DFT results

## polar orthorhombic (Pca21) ZrO2 with Ca on 3.12% of the cation sites and compensating vacancies on 1.56% of the O sites, (111) film at -3% biaxial strain, one quasi-random Zr31CaO63 cell, single domain, axis 1 the long one and 3 along the polarization as counted from fluorite
r2SCAN results
remark: not checked against measurements
piezoelectric modulus d33,f of a laterally clamped film along the surface normal: -7.33 pm/V

## polar orthorhombic (Pca21) HfO2 with Y on 12.5% of the cation sites and compensating vacancies on 3.12% of the O sites, (111) film at +2% biaxial strain, one quasi-random Hf28Y4O62 cell, single domain, axis 1 the long one and 3 along the polarization as counted from fluorite
PBEsol results
remark: not checked against measurements; functionals disagree widely
piezoelectric modulus d33,f of a laterally clamped film along the surface normal: 9.42 pm/V

## Pca2₁ Hf0.5Zr0.5O2 with Al on 12.5% and Ta on 12.5% of the cation sites, stress-free, one quasi-random Hf12Zr12Al4Ta4O64 cell, single domain, axis 1 the long one and 3 along the polarization as counted from fluorite
r2SCAN+rVV10 results
remark: not checked against measurements; functionals disagree widely
d33,f piezo coefficient of a clamped thin film (c-axis direction): -6.17 pm/V

## polar orthorhombic (Pca21) HfO2 with Y on 6.25% of the cation sites and compensating vacancies on 1.56% of the O sites, (111) film at +2% biaxial strain, one quasi-random Hf30Y2O63 cell, single domain, axis 1 the long one and 3 along the polarization as counted from fluorite
PBEsol results
remark: not checked against measurements
piezoelectric modulus d33,f of a laterally clamped film along the surface normal: 0.28 pm/V

## wurtzite-type AlN with magnesium substituted on 8.33% and titanium on 8.33% of the cation sites, (0001) film at +3% biaxial strain, one quasi-random Al40Mg4Ti4N48 cell, single domain
r2SCAN+rVV10 results
remark: this method missed its lab check
piezoelectric modulus d33,f of a laterally clamped film along the surface normal: 12.34 pm/V

## wurtzite-type AlN with magnesium substituted on 8.33% and silicon on 8.33% of the cation sites, (0001) film at +3% biaxial strain, one quasi-random Al40Mg4Si4N48 cell, single domain
r2SCAN results
remark: the same calculation in r2SCAN+rVV10 missed its lab check
piezoelectric modulus d33,f of a laterally clamped film along the surface normal: 7.54 pm/V

## gadolinium-doped ZrO2 in the polar Pca2_1 phase, Gd on 6.25% of cation sites with compensating V_O on 1.56% of O sites, (111) film at 0% biaxial strain, one quasi-random Zr30Gd2O63 cell, single domain, axis 1 the long one and 3 along the polarization as counted from fluorite
r2SCAN+rVV10 results
remark: not checked against measurements
piezoelectric modulus d33,f of a laterally clamped film along the surface normal: -1.12 pm/V

## wurtzite-type AlN with magnesium substituted on 16.7% and zirconium on 16.7% of the cation sites, (0001) film at +1% biaxial strain, one quasi-random Al32Mg8Zr8N48 cell, single domain
LDA results
remark: the same calculation in r2SCAN+rVV10 missed its lab check
piezoelectric modulus d33,f of a laterally clamped film along the surface normal: 15.75 pm/V

## gallium-doped ZrO2 in the polar Pca2_1 phase, Ga on 6.25% of cation sites with compensating V_O on 1.56% of O sites, (111) film at +2% biaxial strain, one quasi-random Zr30Ga2O63 cell, single domain, axis 1 the long one and 3 along the polarization as counted from fluorite
r2SCAN+rVV10 results
remark: not checked against measurements
piezoelectric modulus d33,f of a laterally clamped film along the surface normal: 2.51 pm/V

## lanthanum-doped HfO2 in the polar Pca2_1 phase, La on 6.25% of cation sites with compensating V_O on 1.56% of O sites, (111) film at -3% biaxial strain, one quasi-random Hf30La2O63 cell, single domain, axis 1 the long one and 3 along the polarization as counted from fluorite
r2SCAN results
remark: not checked against measurements
piezoelectric modulus d33,f of a laterally clamped film along the surface normal: -7.45 pm/V

## wz-ZnO with a cation-site Be concentration of 25%, (0001) film at +1% biaxial strain, one quasi-random Zn36Be12O48 cell, single domain
r2SCAN results
remark: the same calculation in r2SCAN+rVV10 missed its lab check
piezoelectric modulus d33,f of a laterally clamped film along the surface normal: 5.34 pm/V

## Pca2₁ ZrO2 with an uncompensated oxygen-vacancy concentration of 3.12% of the O sublattice, (001) film at -2% biaxial strain, Zr32O62 cell, single domain, axis 1 the long one and 3 along the polarization as counted from fluorite
r2SCAN results
remark: not checked against measurements
piezoelectric modulus d33,f of a laterally clamped film along the surface normal: -3.14 pm/V

## wurtzite-type AlN with zinc substituted on 8.33% and hafnium on 8.33% of the cation sites, (0001) film at -3% biaxial strain, one quasi-random Al40Zn4Hf4N48 cell, single domain
LDA results
remark: the same calculation in r2SCAN+rVV10 missed its lab check
piezoelectric modulus d33,f of a laterally clamped film along the surface normal: 3.51 pm/V

## wz-GaN with a cation-site B concentration of 8.33%, (0001) film at +3% biaxial strain, one quasi-random Ga44B4N48 cell, single domain
LDA results
remark: the same calculation in r2SCAN+rVV10 missed its lab check
piezoelectric modulus d33,f of a laterally clamped film along the surface normal: 3.06 pm/V

## strontium-doped Hf0.5Zr0.5O2 in the polar Pca2_1 phase, Sr on 3.12% of cation sites with compensating V_O on 1.56% of O sites, (001) film at +2% biaxial strain, one quasi-random Zr16Hf15SrO63 cell, single domain, axis 1 the long one and 3 along the polarization as counted from fluorite
LDA results
remark: not checked against measurements
piezoelectric modulus d33,f of a laterally clamped film along the surface normal: -6.23 pm/V

## aluminum-doped ZrO2 in the polar Pca2_1 phase, Al on 6.25% of cation sites with compensating V_O on 1.56% of O sites, (001) film at +1% biaxial strain, one quasi-random Zr30Al2O63 cell, single domain, axis 1 the long one and 3 along the polarization as counted from fluorite
r2SCAN results
remark: not checked against measurements; the polar phase is strongly distorted
piezoelectric modulus d33,f of a laterally clamped film along the surface normal: -3.38 pm/V

## wz-GaN with a cation-site Gd concentration of 8.33%, (0001) film at -1% biaxial strain, one quasi-random Ga44Gd4N48 cell, single domain
PBEsol results
remark: the same calculation in r2SCAN+rVV10 missed its lab check
piezoelectric modulus d33,f of a laterally clamped film along the surface normal: 2.55 pm/V

## wurtzite AlN with Zn on 16.7% of the cation sites and Ti on 16.7% of the cation sites, (0001) film at -2% biaxial strain, one quasi-random Al32Zn8Ti8N48 cell, single domain
PBEsol results
remark: the same calculation in r2SCAN+rVV10 missed its lab check
piezoelectric modulus d33,f of a laterally clamped film along the surface normal: 3.51 pm/V

## magnesium-doped Hf0.5Zr0.5O2 in the polar Pca2_1 phase, Mg on 3.12% of cation sites with compensating V_O on 1.56% of O sites, (111) film at 0% biaxial strain, one quasi-random Zr16Hf15MgO63 cell, single domain, axis 1 the long one and 3 along the polarization as counted from fluorite
r2SCAN+rVV10 results
remark: not checked against measurements
piezoelectric modulus d33,f of a laterally clamped film along the surface normal: -1.82 pm/V

## wurtzite-type AlN with magnesium substituted on 16.7% and tantalum on 8.33% of the cation sites, (0001) film at -3% biaxial strain, one quasi-random Al36Mg8Ta4N48 cell, single domain
r2SCAN results
remark: the same calculation in r2SCAN+rVV10 missed its lab check
piezoelectric modulus d33,f of a laterally clamped film along the surface normal: 2.97 pm/V

## wurtzite GaN with La on 16.7% of the cation sites, (0001) film at +3% biaxial strain, one quasi-random Ga40La8N48 cell, single domain
PBEsol results
remark: the same calculation in r2SCAN+rVV10 missed its lab check
piezoelectric modulus d33,f of a laterally clamped film along the surface normal: 5.52 pm/V

## wurtzite AlN with Mg on 8.33% of the cation sites and Hf on 8.33% of the cation sites, (0001) film at +1% biaxial strain, one quasi-random Al40Mg4Hf4N48 cell, single domain
r2SCAN results
remark: the same calculation in r2SCAN+rVV10 missed its lab check
piezoelectric modulus d33,f of a laterally clamped film along the surface normal: 7.55 pm/V

## HfO2 in the polar orthorhombic Pca2_1 phase, (011) film at +1% biaxial strain, single domain, axis 1 the long one and 3 along the polarization as counted from fluorite
LDA results
remark: not checked against measurements
piezoelectric modulus d33,f of a laterally clamped film along the surface normal: -1.73 pm/V

## Hf0.5Zr0.5O2 in the polar orthorhombic Pca2_1 phase, (101) film at -2% biaxial strain, one quasi-random Hf16Zr16O64 cell, single domain, axis 1 the long one and 3 along the polarization as counted from fluorite
LDA results
remark: not checked against measurements
piezoelectric modulus d33,f of a laterally clamped film along the surface normal: -4.72 pm/V

## Pca2₁ HfO2 with Al on 6.25% and Nb on 6.25% of the cation sites, (001) film at -2% biaxial strain, one quasi-random Hf28Al2Nb2O64 cell, single domain, axis 1 the long one and 3 along the polarization as counted from fluorite
PBEsol results
remark: not checked against measurements
piezoelectric modulus d33,f of a laterally clamped film along the surface normal: -1.93 pm/V

## Pca2₁ Hf0.5Zr0.5O2 with Y on 6.25% and Ta on 6.25% of the cation sites, (001) film at 0% biaxial strain, one quasi-random Hf14Zr14Y2Ta2O64 cell, single domain, axis 1 the long one and 3 along the polarization as counted from fluorite
PBEsol results
remark: not checked against measurements
piezoelectric modulus d33,f of a laterally clamped film along the surface normal: -3.99 pm/V

## wurtzite Al0.67Sc0.33N with La on 16.7% of the cation sites, (0001) film at +2% biaxial strain, one quasi-random Al24Sc16La8N48 cell, single domain
r2SCAN+rVV10 results
remark: this method missed its lab check
piezoelectric modulus d33,f of a laterally clamped film along the surface normal: 13.78 pm/V

## gadolinium-doped Hf0.5Zr0.5O2 in the polar Pca2_1 phase, Gd on 12.5% of cation sites with compensating V_O on 3.12% of O sites, (111) film at +2% biaxial strain, one quasi-random Hf14Zr14Gd4O62 cell, single domain, axis 1 the long one and 3 along the polarization as counted from fluorite
r2SCAN+rVV10 results
remark: not checked against measurements; the polar phase is strongly distorted; functionals disagree widely
piezoelectric modulus d33,f of a laterally clamped film along the surface normal: 5.01 pm/V

## yttrium-doped ZrO2 in the polar Pca2_1 phase, Y on 6.25% of cation sites with compensating V_O on 1.56% of O sites, (111) film at -2% biaxial strain, one quasi-random Zr30Y2O63 cell, single domain, axis 1 the long one and 3 along the polarization as counted from fluorite
PBEsol results
remark: not checked against measurements
piezoelectric modulus d33,f of a laterally clamped film along the surface normal: -3.66 pm/V

## magnesium-doped HfO2 in the polar Pca2_1 phase, Mg on 3.12% of cation sites with compensating V_O on 1.56% of O sites, (001) film at -2% biaxial strain, one quasi-random Hf31MgO63 cell, single domain, axis 1 the long one and 3 along the polarization as counted from fluorite
LDA results
remark: not checked against measurements
piezoelectric modulus d33,f of a laterally clamped film along the surface normal: -1.73 pm/V

## polar orthorhombic (Pca21) Hf0.5Zr0.5O2 with Ba on 3.12% of the cation sites and compensating vacancies on 1.56% of the O sites, (001) film at 0% biaxial strain, one quasi-random Zr16Hf15BaO63 cell, single domain, axis 1 the long one and 3 along the polarization as counted from fluorite
PBEsol results
remark: not checked against measurements
piezoelectric modulus d33,f of a laterally clamped film along the surface normal: -4.08 pm/V

## hafnium-doped wurtzite AlN (6.25% of the cation sites) with 2.08% compensating cation vacancies, (0001) film at +2% biaxial strain, one quasi-random Al44Hf3N48 cell, single domain
r2SCAN+rVV10 results
remark: this method missed its lab check
piezoelectric modulus d33,f of a laterally clamped film along the surface normal: 8.38 pm/V